Simulation summary

Pb2(BO3)Br (space group No. 150) by r²SCAN => Pb-site Vzz -26.6 ×10²¹ V/m², EFG asymmetry parameter η at the Pb site 0.00, B-site Vzz 2.66 ×10²¹ V/m², EFG asymmetry parameter η at the B site 0.00, absolute value of eQV_zz/h at the boron nucleus 2.61 MHz, highest B NQR frequency 1.31 MHz
Sr2Pt2Ga (space group No. 15) by r²SCAN => unscreened Drude plasma frequency ħω_p 2.22 eV, smallest principal value of unscreened ħω_p 1.71 eV, lowest plasmon energy 11.53 eV, negative of the ratio of the real to the imaginary part of the permittivity at 633 nm 0.08, solar energy absorption of an opaque layer 45 %, visible transmittance T_vis at a film thickness of 10 nm 31 %
BaCu2Sb3 (space group No. 139) by r²SCAN+rVV10 => number of 5p electrons per antimony atom in filled states 3.8, occupied Sb 5p band center relative to the Fermi level -3.24 eV
Fe3CuSb12 (space group No. 148) by r²SCAN => elastic shear modulus 54.9 GPa, Young's modulus 134 GPa, transverse contraction ratio 0.22, ρ 7.30 g/cm3, K 79.8 GPa, universal anisotropy 0.20
RbKHgBr4 (space group No. 11) by HSE06 => theoretical smallest valence-to-conduction band separation at the same k-point 3.42 eV, theoretical Eg^SOC 3.35 eV, theoretical smallest direct gap including spin–orbit coupling (SOC) 3.35 eV
NbNi14Si (space group No. 123) by r²SCAN => E_f -0.12 eV per atom
Sr6P3O2 (space group No. 139) by r²SCAN+rVV10 => total magnetic moment per atom 0.00 Bohr magnetons per atom
Mg2Au3Zn (space group No. 123) by r²SCAN => ε2^inter(0.5 eV) 64, ε2^inter(0.75 eV) 43, ε2^inter(1 eV) 25, ε2^inter(1.25 eV) 24, ε2^inter(1.5 eV) 26, ε2^inter(2 eV) 19
HfTiZnGa (space group No. 119) by r²SCAN => Hf-site Vzz 9.71 ×10²¹ V/m², EFG asymmetry parameter η at the Hf site 0.25, absolute value of eQV_zz/h at the hafnium nucleus 792 MHz, highest Hf NQR frequency 169 MHz, Ti-site Vzz 2.87 ×10²¹ V/m², EFG asymmetry parameter η at the Ti site 0.22
KScO2 (space group No. 194) by HSE06 => theoretical smallest valence-to-conduction band separation at the same k-point 6.03 eV, theoretical Eg^SOC 5.46 eV
Rb3TeS2 (space group P-62m) by HSE06 => theoretical band gap Eg 1.26 eV
Y3Ag4MnS8 (space group No. 12) by r²SCAN => average Bader charge of Ag 0.49 e, average Bader charge of Y 2.03 e, average Bader charge of Mn 1.33 e, average Bader charge of S -1.17 e
V4Mn5Fe (space group No. 123) by r²SCAN => E_f -0.14 eV per atom
RbK2Cu2F7 (space group I4/mmm) by r²SCAN+U => theoretical band gap Eg 1.89 eV
LaMg5Ge2 (space group Immm) by r²SCAN => bulk resistivity times mean free path along the axis where the product is largest 51.0 ×10⁻¹⁶ Ω m²
Cs4(SH)2Se (space group No. 139) by r²SCAN => r2SCAN band gap before spin-orbit correction 2.41 eV
Nd2Tl (space group No. 194) by r²SCAN => net spin magnetic moment with spin-orbit coupling, excluding 4f moments 1.02 μB per formula unit
RbCeScSe5 (space group No. 63) by r²SCAN+rVV10 => E_above_hull 0.0 meV per atom, atomization energy per atom 4.54 eV per atom, ρ 5.02 g/cm3
YRh4Sn3 (space group No. 166) by r²SCAN => CIELAB lightness L* 73, a* coordinate in CIELAB color space -1, colour coordinate b* -1, CIE 1976 a,b chroma 2
BaPdIn (space group Pbcm) by r²SCAN => theoretical band gap Eg 0.00 eV
WTe3O12 (space group No. 3) by r²SCAN => electron effective mass along b 0.53 m_0, effective electron mass at 3° to the ab-plane normal 0.55 m_0, electron effective mass in a direction tilted 3 degrees from the a axis 0.85 m_0
Ni3Bi2Se2 (space group No. 12) by r²SCAN => elastic shear modulus 16.6 GPa, Young's modulus 46.0 GPa, transverse contraction ratio 0.38, ρ 9.15 g/cm3, K 64.5 GPa, universal anisotropy 4.1; vs experiment: density 9.21 g/cm³ (Bi2Ni3S2 type (parkerite), single crystal, X-ray density, X-ray diffraction)
Ta2W3 (space group No. 123) by r²SCAN => Fermi-level DOS including spin-orbit effects 0.54 per eV per atom, spin-orbit-corrected cohesive energy E_coh 7.67 eV per atom
Y3CuSiSe7 (space group No. 173) by r²SCAN => ΔE(VB1–VB2) 0.00 eV
SrNiSn4 (space group No. 63) by r²SCAN => DOS(EF) 0.49 per eV per atom
Eu4Cd2TlPb (space group No. 123) by r²SCAN => abs(m_spin) on Eu (SOC) 6.88 Bohr magnetons
CaOBr2 (space group No. 8) by HSE06 => theoretical smallest valence-to-conduction band separation at the same k-point 3.81 eV, theoretical Eg^SOC 3.40 eV
SrAl4Te7 (space group No. 31) by r²SCAN+rVV10 => average Bader charge of Sr 1.56 e, average Bader charge of Al 1.99 e, average Bader charge of Te -1.36 e
La2YRu (space group Pnma) by r²SCAN => mean Bader basin volume V_Bader of La 29.8 Å^3, mean Bader basin volume V_Bader of Y 24.6 Å^3, mean Bader basin volume V_Bader of Ru 33.8 Å^3
MnRhPtAl (space group No. 119) by r²SCAN (remark: metallic, and in good metals electrons carry most of the heat) => ratio of bulk to shear moduli (K/G) 2.32, vl 5.27 km/s, transverse sound velocity 2.76 km/s, Debye-averaged speed of sound 3.09 km/s, θD 381 K, κL,min 1.0 W/(m K)
KPa2O5F (space group No. 123) by r²SCAN => E_f -3.60 eV per atom
K2RaIrO4 (space group No. 119) by r²SCAN => mean combined spin moment of each Ir atom and the polarization it induces 3 Bohr magnetons